Computed values

Compound & Method & Remark & Result \\
\hline
Ga$_{0.4375}$Al$_{0.5625}$N/Al$_{0.8125}$In$_{0.1875}$N heterojunction, (0001) orientation, at the in-plane lattice constant of Mg$_{0.125}$Zn$_{0.875}$O & HSE06 + SOC & - & CBM of Al0.8125In0.1875N relative to Ga0.4375Al0.5625N -0.280 eV; calculated band gap E$_g$ of Ga0.4375Al0.5625N 3.95 eV \\
β-Al$_{0.5}$In$_{0.25}$Ga$_{1.25}$O$_3$/β-Al$_{1.25}$In$_{0.25}$Ga$_{0.5}$O$_3$ heterojunction, ($\bar{2}$01) orientation, at the in-plane lattice constant of β-Al$_{0.75}$Ga$_{1.25}$O$_3$ & a dielectric-dependent hybrid + SOC & - & CBM of β-Al$_{1.25}$In$_{0.25}$Ga$_{0.5}$O$_3$ relative to β-Al$_{0.5}$In$_{0.25}$Ga$_{1.25}$O$_3$ 0.509 eV; calculated band gap E$_g$ of β-Al$_{0.5}$In$_{0.25}$Ga$_{1.25}$O$_3$ 5.25 eV; calculated band gap E$_g$ of β-Al$_{1.25}$In$_{0.25}$Ga$_{0.5}$O$_3$ 6.05 eV \\
Ge$_{0.90625}$Si$_{0.09375}$/Si heterojunction, (001) orientation, at the in-plane lattice constant of Si$_{0.375}$Ge$_{0.625}$ & HSE06 + SOC & - & CBM of Si relative to Ge0.90625Si0.09375 -0.716 eV; VBM of Ge0.90625Si0.09375 relative to Si 0.626 eV; calculated band gap E$_g$ of Ge0.90625Si0.09375 0.802 eV; calculated band gap E$_g$ of Si 0.711 eV \\
Ga$_{0.9375}$Al$_{0.0625}$As/GaSb$_{0.4375}$As$_{0.5625}$ heterojunction, (001) orientation, at the in-plane lattice constant of GaAs & HSE06 + SOC & - & CBM of GaSb0.4375As0.5625 relative to Ga0.9375Al0.0625As 0.117 eV; VBM of Ga0.9375Al0.0625As relative to GaSb0.4375As0.5625 -0.625 eV; calculated band gap E$_g$ of Ga0.9375Al0.0625As 1.37 eV; calculated band gap E$_g$ of GaSb0.4375As0.5625 0.866 eV \\
GaSb$_{0.6875}$As$_{0.3125}$/In$_{0.1875}$Al$_{0.6875}$Ga$_{0.125}$As heterojunction, (001) orientation, at the in-plane lattice constant of In$_{0.232}$Ga$_{0.768}$As & HSE06 + SOC & - & CBM of In0.1875Al0.6875Ga0.125As relative to GaSb0.6875As0.3125 0.0615 eV; VBM of GaSb0.6875As0.3125 relative to In0.1875Al0.6875Ga0.125As 1.13 eV; calculated band gap E$_g$ of GaSb0.6875As0.3125 0.731 eV; calculated band gap E$_g$ of In$_{0.1875}$Al$_{0.6875}$Ga$_{0.125}$As 1.93 eV \\
In$_{0.25}$Al$_{0.75}$As$_{0.4375}$Sb$_{0.5625}$/In$_{0.0625}$Al$_{0.625}$Ga$_{0.3125}$As$_{0.1875}$Sb$_{0.8125}$ heterojunction, (001) orientation, at the in-plane lattice constant of In$_{0.0625}$Al$_{0.625}$Ga$_{0.3125}$As$_{0.1875}$Sb$_{0.8125}$ & HSE06 + SOC & - & CBM of In$_{0.0625}$Al$_{0.625}$Ga$_{0.3125}$As$_{0.1875}$Sb$_{0.8125}$ relative to In$_{0.25}$Al$_{0.75}$As$_{0.4375}$Sb$_{0.5625}$ 0.145 eV; VBM of In$_{0.25}$Al$_{0.75}$As$_{0.4375}$Sb$_{0.5625}$ relative to In$_{0.0625}$Al$_{0.625}$Ga$_{0.3125}$As$_{0.1875}$Sb$_{0.8125}$ -0.197 eV; calculated band gap E$_g$ of In$_{0.25}$Al$_{0.75}$As$_{0.4375}$Sb$_{0.5625}$ 1.42 eV; calculated band gap E$_g$ of In$_{0.0625}$Al$_{0.625}$Ga$_{0.3125}$As$_{0.1875}$Sb$_{0.8125}$ 1.37 eV \\
InP$_{0.5}$As$_{0.5}$/In$_{0.25}$Al$_{0.6875}$Ga$_{0.0625}$As heterojunction, (001) orientation, at the in-plane lattice constant of InP & HSE06 + SOC & - & CBM of In0.25Al0.6875Ga0.0625As relative to InP0.5As0.5 0.722 eV; VBM of InP0.5As0.5 relative to In0.25Al0.6875Ga0.0625As 0.143 eV; calculated band gap E$_g$ of InP0.5As0.5 0.834 eV; calculated band gap E$_g$ of In$_{0.25}$Al$_{0.6875}$Ga$_{0.0625}$As 1.70 eV \\
Ga$_{0.5}$In$_{0.5}$As/In$_{0.125}$Ga$_{0.875}$As$_{0.75}$Sb$_{0.25}$ heterojunction, (001) orientation, at the in-plane lattice constant of InP & HSE06 + SOC & - & CBM of In0.125Ga0.875As0.75Sb0.25 relative to Ga0.5In0.5As 0.190 eV; VBM of Ga0.5In0.5As relative to In0.125Ga0.875As0.75Sb0.25 -0.299 eV; calculated band gap E$_g$ of Ga0.5In0.5As 0.652 eV; calculated band gap E$_g$ of In$_{0.125}$Ga$_{0.875}$As$_{0.75}$Sb$_{0.25}$ 0.543 eV \\
β-Al$_{0.25}$In$_{0.25}$Ga$_{1.5}$O$_3$/β-Ga$_{1.75}$Al$_{0.25}$O$_3$ heterojunction, (010) orientation, at the in-plane lattice constant of β-Al$_{0.5}$Ga$_{1.5}$O$_3$ & a dielectric-dependent hybrid + SOC & - & CBM of β-Ga1.75Al0.25O3 relative to β-Al0.25In0.25Ga1.5O3 0.274 eV; calculated band gap E$_g$ of β-Al$_{0.25}$In$_{0.25}$Ga$_{1.5}$O$_3$ 5.06 eV; calculated band gap E$_g$ of β-Ga1.75Al0.25O3 5.38 eV \\
NaSbO$_3$/NaNbO$_3$ heterojunction, (001) orientation, at the in-plane lattice constant of SrTiO$_3$ & a dielectric-dependent hybrid + SOC & this method failed a lab check: barrier for electrons & CBM of NaNbO$_3$ relative to NaSbO$_3$ 0.750 eV \\
Ga$_{0.75}$In$_{0.25}$Sb/In$_{0.125}$Al$_{0.875}$As$_{0.1875}$Sb$_{0.8125}$ heterojunction, (001) orientation, at the in-plane lattice constant of GaSb & HSE06 + SOC & - & CBM of In0.125Al0.875As0.1875Sb0.8125 relative to Ga0.75In0.25Sb 0.537 eV; VBM of Ga0.75In0.25Sb relative to In0.125Al0.875As0.1875Sb0.8125 0.549 eV; calculated band gap E$_g$ of Ga0.75In0.25Sb 0.400 eV; calculated band gap E$_g$ of In$_{0.125}$Al$_{0.875}$As$_{0.1875}$Sb$_{0.8125}$ 1.49 eV \\
In0.6875Ga0.3125As/In0.625Al0.1875Ga0.1875As on In0.625Al0.375As(001) & HSE06 + SOC & - & CBM of In$_{0.625}$Al$_{0.1875}$Ga$_{0.1875}$As relative to In$_{0.6875}$Ga$_{0.3125}$As 0.241 eV; VBM of In$_{0.6875}$Ga$_{0.3125}$As relative to In$_{0.625}$Al$_{0.1875}$Ga$_{0.1875}$As 0.134 eV; calculated band gap E$_g$ of In$_{0.6875}$Ga$_{0.3125}$As 0.464 eV; calculated band gap E$_g$ of In$_{0.625}$Al$_{0.1875}$Ga$_{0.1875}$As 0.838 eV \\
Al$_{0.0625}$Ga$_{0.9375}$As$_{0.4375}$Sb$_{0.5625}$/Al$_{0.9375}$In$_{0.0625}$As heterojunction, (001) orientation, at the in-plane lattice constant of InP & HSE06 + SOC & - & CBM of Al0.9375In0.0625As relative to Al0.0625Ga0.9375As0.4375Sb0.5625 0.0755 eV; VBM of Al0.0625Ga0.9375As0.4375Sb0.5625 relative to Al0.9375In0.0625As 0.807 eV; calculated band gap E$_g$ of Al$_{0.0625}$Ga$_{0.9375}$As$_{0.4375}$Sb$_{0.5625}$ 0.777 eV; calculated band gap E$_g$ of Al0.9375In0.0625As 1.66 eV \\
In$_{0.625}$Al$_{0.1875}$Ga$_{0.1875}$As/Al$_{0.1875}$In$_{0.8125}$P heterojunction, (001) orientation, at the in-plane lattice constant of InP & HSE06 + SOC & - & CBM of Al0.1875In0.8125P relative to In0.625Al0.1875Ga0.1875As 0.413 eV; VBM of In0.625Al0.1875Ga0.1875As relative to Al0.1875In0.8125P 0.406 eV; calculated band gap E$_g$ of In$_{0.625}$Al$_{0.1875}$Ga$_{0.1875}$As 0.856 eV; calculated band gap E$_g$ of Al0.1875In0.8125P 1.68 eV \\
Hg0.4375Mg0.5625Se/Cd0.5Mg0.5Se on ZnTe(001) & HSE06 + SOC & - & CBM of Cd$_{0.5}$Mg$_{0.5}$Se relative to Hg$_{0.4375}$Mg$_{0.5625}$Se 0.523 eV; VBM of Hg$_{0.4375}$Mg$_{0.5625}$Se relative to Cd$_{0.5}$Mg$_{0.5}$Se 0.248 eV; calculated band gap E$_g$ of Hg$_{0.4375}$Mg$_{0.5625}$Se 1.54 eV; calculated band gap E$_g$ of Cd$_{0.5}$Mg$_{0.5}$Se 2.31 eV \\
Ga0.8125In0.1875N/GaN heterojunction, (0001) orientation, at the in-plane lattice constant of Ga0.8125In0.1875N & HSE06 + SOC & - & CBM of GaN relative to Ga0.8125In0.1875N 0.427 eV; calculated band gap E$_g$ of Ga0.8125In0.1875N 2.38 eV; calculated band gap E$_g$ of GaN 2.93 eV \\
β-Ga1.75Al0.25O3/β-AlGa0.75In0.25O3 heterojunction, ($\bar{2}$01) orientation, at the in-plane lattice constant of β-AlGa0.75In0.25O3 & a dielectric-dependent hybrid + SOC & - & CBM of β-AlGa0.75In0.25O3 relative to β-Ga1.75Al0.25O3 0.472 eV; calculated band gap E$_g$ of β-Ga1.75Al0.25O3 5.29 eV; calculated band gap E$_g$ of β-AlGa0.75In0.25O3 5.77 eV \\
Ga$_{0.5625}$In$_{0.4375}$As/Al$_{0.25}$Ga$_{0.75}$As$_{0.1875}$P$_{0.5625}$Sb$_{0.25}$ heterojunction, (001) orientation, at the in-plane lattice constant of GaAs & HSE06 + SOC & - & CBM of Al0.25Ga0.75As0.1875P0.5625Sb0.25 relative to Ga0.5625In0.4375As 0.647 eV; VBM of Ga0.5625In0.4375As relative to Al0.25Ga0.75As0.1875P0.5625Sb0.25 0.169 eV; calculated band gap E$_g$ of Ga0.5625In0.4375As 0.784 eV; calculated band gap E$_g$ of Al$_{0.25}$Ga$_{0.75}$As$_{0.1875}$P$_{0.5625}$Sb$_{0.25}$ 1.60 eV \\
InAs/In$_{0.0625}$Al$_{0.9375}$As$_{0.25}$Sb$_{0.75}$ heterojunction, (001) orientation, at the in-plane lattice constant of InP & HSE06 + SOC & - & CBM of In$_{0.0625}$Al$_{0.9375}$As$_{0.25}$Sb$_{0.75}$ relative to InAs 1.08 eV; VBM of InAs relative to In$_{0.0625}$Al$_{0.9375}$As$_{0.25}$Sb$_{0.75}$ -0.160 eV; calculated band gap E$_g$ of InAs 0.319 eV; calculated band gap E$_g$ of In$_{0.0625}$Al$_{0.9375}$As$_{0.25}$Sb$_{0.75}$ 1.23 eV \\
Ga$_{0.3125}$In$_{0.6875}$As/In$_{0.125}$Al$_{0.8125}$Ga$_{0.0625}$As$_{0.625}$Sb$_{0.375}$ heterojunction, (001) orientation, at the in-plane lattice constant of InP & HSE06 + SOC & - & CBM of In0.125Al0.8125Ga0.0625As0.625Sb0.375 relative to Ga0.3125In0.6875As 1.05 eV; VBM of Ga0.3125In0.6875As relative to In0.125Al0.8125Ga0.0625As0.625Sb0.375 0.0470 eV; calculated band gap E$_g$ of Ga0.3125In0.6875As 0.477 eV; calculated band gap E$_g$ of In$_{0.125}$Al$_{0.8125}$Ga$_{0.0625}$As$_{0.625}$Sb$_{0.375}$ 1.58 eV \\
In$_{0.1875}$Ga$_{0.8125}$As$_{0.0625}$Sb$_{0.9375}$/Ga$_{0.3125}$Al$_{0.6875}$Sb heterojunction, (001) orientation, at the in-plane lattice constant of GaSb & HSE06 + SOC & - & CBM of Ga0.3125Al0.6875Sb relative to In0.1875Ga0.8125As0.0625Sb0.9375 0.621 eV; VBM of In0.1875Ga0.8125As0.0625Sb0.9375 relative to Ga0.3125Al0.6875Sb 0.335 eV; calculated band gap E$_g$ of In$_{0.1875}$Ga$_{0.8125}$As$_{0.0625}$Sb$_{0.9375}$ 0.380 eV; calculated band gap E$_g$ of Ga0.3125Al0.6875Sb 1.34 eV \\
In0.25Ga0.75As/In0.375Al0.625As on In0.25Ga0.75As(001) & HSE06 + SOC & - & CBM of In$_{0.375}$Al$_{0.625}$As relative to In$_{0.25}$Ga$_{0.75}$As 0.583 eV; VBM of In$_{0.25}$Ga$_{0.75}$As relative to In$_{0.375}$Al$_{0.625}$As 0.292 eV; calculated band gap E$_g$ of In$_{0.25}$Ga$_{0.75}$As 0.883 eV; calculated band gap E$_g$ of In$_{0.375}$Al$_{0.625}$As 1.76 eV \\
PbSnO3/Pb0.5Ba0.5HfO3 heterojunction, (001) orientation, at the in-plane lattice constant of Pb0.5Ba0.5HfO3 & a dielectric-dependent hybrid + SOC & this method failed a lab check: barrier for electrons & CBM of Pb0.5Ba0.5HfO3 relative to PbSnO3 1.51 eV \\
InAs/GaSb$_{0.9375}$As$_{0.0625}$ heterojunction, (110) orientation, at the in-plane lattice constant of InAs & HSE06 + SOC & - & CBM of GaSb0.9375As0.0625 relative to InAs 0.827 eV; VBM of InAs relative to GaSb0.9375As0.0625 -0.583 eV; calculated band gap E$_g$ of InAs 0.300 eV; calculated band gap E$_g$ of GaSb0.9375As0.0625 0.544 eV \\
InSb$_{0.125}$As$_{0.875}$/GaSb heterojunction, (001) orientation, at the in-plane lattice constant of GaSb & HSE06 + SOC & - & CBM of GaSb relative to InSb0.125As0.875 0.869 eV; VBM of InSb0.125As0.875 relative to GaSb -0.415 eV; calculated band gap E$_g$ of InSb0.125As0.875 0.135 eV; calculated band gap E$_g$ of GaSb 0.589 eV \\
PbZr0.25Ti0.75O3/KNbO3 on Ba0.5Pb0.5TiO3(001) & a dielectric-dependent hybrid + SOC & this method failed a lab check: barrier for electrons & CBM of KNbO$_3$ relative to PbZr$_{0.25}$Ti$_{0.75}$O$_3$ -0.426 eV \\
BaTiO$_3$/AgNbO$_3$ heterojunction, (001) orientation, at the in-plane lattice constant of Y$_{0.5}$Bi$_{0.5}$ScO$_3$ & a dielectric-dependent hybrid + SOC & this method failed a lab check: barrier for electrons & CBM of AgNbO$_3$ relative to BaTiO$_3$ -0.384 eV \\
In$_{0.5}$Al$_{0.0625}$Ga$_{0.4375}$As/In$_{0.125}$Al$_{0.625}$Ga$_{0.25}$As$_{0.4375}$Sb$_{0.5625}$ heterojunction, (001) orientation, at the in-plane lattice constant of InP & HSE06 + SOC & - & CBM of In$_{0.125}$Al$_{0.625}$Ga$_{0.25}$As$_{0.4375}$Sb$_{0.5625}$ relative to In$_{0.5}$Al$_{0.0625}$Ga$_{0.4375}$As 0.959 eV; VBM of In$_{0.5}$Al$_{0.0625}$Ga$_{0.4375}$As relative to In$_{0.125}$Al$_{0.625}$Ga$_{0.25}$As$_{0.4375}$Sb$_{0.5625}$ -0.293 eV; calculated band gap E$_g$ of In$_{0.5}$Al$_{0.0625}$Ga$_{0.4375}$As 0.742 eV; calculated band gap E$_g$ of In$_{0.125}$Al$_{0.625}$Ga$_{0.25}$As$_{0.4375}$Sb$_{0.5625}$ 1.41 eV \\
In$_{0.25}$Ga$_{0.75}$As$_{0.3125}$Sb$_{0.6875}$/In$_{0.5625}$Al$_{0.4375}$As$_{0.5}$Sb$_{0.5}$ heterojunction, (001) orientation, at the in-plane lattice constant of InAs & HSE06 + SOC & - & CBM of In$_{0.5625}$Al$_{0.4375}$As$_{0.5}$Sb$_{0.5}$ relative to In$_{0.25}$Ga$_{0.75}$As$_{0.3125}$Sb$_{0.6875}$ 0.261 eV; VBM of In$_{0.25}$Ga$_{0.75}$As$_{0.3125}$Sb$_{0.6875}$ relative to In$_{0.5625}$Al$_{0.4375}$As$_{0.5}$Sb$_{0.5}$ 0.321 eV; calculated band gap E$_g$ of In$_{0.25}$Ga$_{0.75}$As$_{0.3125}$Sb$_{0.6875}$ 0.336 eV; calculated band gap E$_g$ of In$_{0.5625}$Al$_{0.4375}$As$_{0.5}$Sb$_{0.5}$ 0.919 eV \\
GaSb$_{0.875}$As$_{0.125}$/AlSb$_{0.75}$As$_{0.25}$ heterojunction, (001) orientation, at the in-plane lattice constant of In$_{0.25}$Al$_{0.75}$Sb & HSE06 + SOC & - & CBM of AlSb0.75As0.25 relative to GaSb0.875As0.125 0.524 eV; VBM of GaSb0.875As0.125 relative to AlSb0.75As0.25 0.510 eV; calculated band gap E$_g$ of GaSb0.875As0.125 0.0926 eV; calculated band gap E$_g$ of AlSb0.75As0.25 1.13 eV \\
Ga$_{0.625}$In$_{0.375}$N/GaN heterojunction, (10$\bar{1}$0) orientation, at the in-plane lattice constant of In$_{0.125}$Ga$_{0.875}$N & HSE06 + SOC & - & CBM of GaN relative to Ga0.625In0.375N 0.762 eV; calculated band gap E$_g$ of Ga0.625In0.375N 1.98 eV; calculated band gap E$_g$ of GaN 2.98 eV \\
Si/Ge$_{0.5625}$Si$_{0.4375}$ heterojunction, (001) orientation, at the in-plane lattice constant of Si$_{0.625}$Ge$_{0.375}$ & HSE06 + SOC & - & CBM of Ge0.5625Si0.4375 relative to Si 0.434 eV; VBM of Si relative to Ge0.5625Si0.4375 -0.393 eV; calculated band gap E$_g$ of Si 0.875 eV; calculated band gap E$_g$ of Ge0.5625Si0.4375 0.916 eV \\